Calculated properties

OH/H$_2$O-terminated AlN(0001) (3:1, one adsorbate on each top Al atom), surface O atom (bonded to Al, and to Si of the adsorbate; 0.1 Å above the adsorbate-free surface's top heavy atom) beside intact adsorbed SiCl4, adsorbate coverage of 1.00 per nm² by PBEsol ΔSCF on r²SCAN+rVV10 geometries (remark: its lab check passed, but had no case like this; the slab has an unscreened polarization field; the surface is metastable, as it has a lower form; partly dissociated, with a bond stretched by over 18%; the slab's own field lowers the top's lines by roughly 0.55 eV against the substrate's; a bond of the surface opens) -> O 1s core-level binding energy (CLBE, from the surface's pre-adsorption vacuum level, aligned to one measured peak) 535.94 eV
2H-WSe$_2$, pair made of N substituting for Se and Nb substituting for W, 2H polytype, at the measured lattice, charge 0, atom: W with 1 N at 1.99 Å and 5 Se at 2.53 to 2.55 Å, 2.0 Å from the defect by r²SCAN ΔSCF (remark: such values missed their lab check, which had only other elements) -> W 4f BE shift vs. pristine crystal 0.01 eV, initial-state component of the tungsten 4f XPS chemical shift, referenced to the defect-free host 0.01 eV, screening contribution to the W 4f binding-energy shift with respect to the pristine crystal 0.00 eV
ionizing collision of an electron with a free WHCl$_5$ molecule producing WHCl$_4$ + Cl⁺ + 2e by CCSD(T)//ωB97X-D3(BJ) (remark: not checked against measurements) -> thermodynamic energy threshold E$_{thr}$ at 0 K 15.07 eV
β-Si3N4(0001) with 6.0 NH2 and 6.0 NH per nm², reaction N-Zr(NH2)(NMe2)2* + NH3 → N-Zr(NH2)2(NMe2)* + HNMe2 (co-reactant's ligand exchange; following N-H* + Zr(NMe2)4 → N-Zr(NMe2)3* + HNMe2 and then N-Zr(NMe2)3* + NH3 → N-Zr(NH2)(NMe2)2* + HNMe2; the grafted Zr is bonded to one NH and one NH2 of the surface), 1.50 nm² cell by RPBE//r²SCAN+rVV10 (remark: not checked against measurements) -> energy of reaction ΔE$_r$ (reactants and products both separated) -0.24 eV, reaction energy from separated reactants to separated products at the most favorable site found -0.10 eV, reaction energy ΔE$_r$ before product desorption, referenced to the separated reactants 0.02 eV, volatile by-product desorption energy -0.26 eV